| crystal | space group | case | theory | remark | result |
|---|---|---|---|---|---|
| Zr3Nb4N7 | R-3m | at 6 GPa | DFT (r2SCAN) | - | volume 11.1 Å³/atom |
| S₂Te₅Zn₇ | No. 160 | - | DFT (PBEsol) | - | electron effective mass 0.11 m_e |
| intermetallic Ti₂Ru₇ | No. 69 | uniaxial strain ∥ [001]: +0.5% | hybrid DFT (HSE06) | - | calculated band gap 0.00 eV |
| IrRh6In | P4/mmm | +3% uniaxial strain along [001] | DFT (PBEsol) | - | density of states within about 0.2 eV of the Fermi level 0.912 states/eV per atom; energy relative to the unstrained cell 9.871 meV/atom; uniaxial stress, positive in tension 7.511 GPa |
| sodium indium bromide (NaIn₂Br₃) | No. 71 | Imm2 configuration | SevenNet-l3i5 (machine-learned potential) | - | volume 35.0 Å³/atom |
| AlAs₃Ga₄N₂ | No. 44 | - | evGW0@r2SCAN | - | calculated band gap 1.27 eV |
| Au8Ag | I4/mmm | -1% uniaxial strain along [110] | DFT (r2SCAN) | - | density 17.65 g/cm³ |
| intermetallic Ca₄RhGa₃ | No. 25 | - | PET-MAD-S 1.6 (machine-learned potential) | - | lowest optical phonon at the zone centre (negative if imaginary) 53.68 cm⁻¹ |
| hafnium tin sulfide (HfSnS₄) | No. 12 | - | BEEF-vdW | - | volume 25.1 Å³/atom |
| Pb₄SeSn₃Te₆ | No. 12 | - | DFT (r2SCAN) | - | volume 33.1 Å³/atom |
| intermetallic Co₂NiAg | No. 11 | - | DFT (PBEsol) | - | longitudinal speed of sound in a polycrystal 5.375 km/s; transverse speed of sound in a polycrystal 2.756 km/s; elastic Debye temperature 400.7 K |
| V3Nb3Ge2Si | P-62m | at 10 GPa | DFT (r2SCAN) | - | density of states within about 0.2 eV of the Fermi level 0.339 states/eV per atom; spin polarisation near the Fermi level -29.46 %; largest spin moment on one atom 1.300 μB |
| cesium lanthanum zinc fluoride (CsLaZnF₆) | No. 149 | - | DFT (PBEsol) | - | elastic constant C33 24.03 GPa; elastic constant C44 9.20 GPa; Poisson's ratio (Hill average) 0.345; longitudinal speed of sound in a polycrystal 3.065 km/s; transverse speed of sound in a polycrystal 1.491 km/s; elastic Debye temperature 180.3 K |
| Pu | No. 225 | - | vdW-DF-cx | not the ground state | magnetic moment 4.28 μB/atom |
| C₁₁H₂₀N₂O₃ | No. 1 | - | r2SCAN+D4 | doubtful: the cell isn't fully relaxed | hole mass (harmonic mean over directions) 4.086 m_e |
| MgAl2O4 spinel | Fd-3m | -0.5% biaxial strain in the (110) plane | hybrid DFT (HSE06) | - | electron effective mass 0.39 m_e |
| LiGe2P3 | Cc | - | DFT (r2SCAN) | - | volume 20.2 Å³/atom |
| C₁₂H₁₂N₂S₂ | No. 2 | under 3 GPa pressure | rVV10 | - | volume 8.8 Å³/atom |
| N₂O | No. 62 | strained +1.12% in shear between [001] and [100] | mTASK | doubtful | hole mass (harmonic mean over directions) 4.085 m_e |
| Pd8SbP2 | C2/m | -1.5% biaxial strain in the (100) plane | DFT (r2SCAN) | - | lattice constant a 7.480 Å; lattice constant b 10.66 Å; lattice constant c 4.322 Å; density 10.30 g/cm³; mean distance to the nearest neighbour 2.403 Å; shortest distance from Pd to its first shell of neighbours 2.309 Å |
| cobalt molybdenum selenide (CoMoSe₄) | No. 13 | - | hybrid DFT (HSE06) | - | density of states within about 0.4 eV of the Fermi level 0.357 states/eV per atom |
| ZrSiC2 | R3m | - | SevenNet-0 (machine-learned potential) | - | volume 13.4 Å³/atom |
| C₂₀H₂₀F₆O₄PS₁₂ | No. 2 | under 1 GPa pressure | PBEsol+D3 | - | density of states within about 0.4 eV of the Fermi level 0.066 states/eV per atom |
| magnesium molybdenum nitride (MgMoN₂) | No. 156 | P3m1-type order, 25% pairs of dissimilar atoms | DFT (PBEsol) | - | calculated band gap 0.00 eV |